[r²SCAN0] tetragonal Be2ZrF8 (beryllium zirconium fluoride) in I4/m: average volume per atom = 12.9 Å³ per atom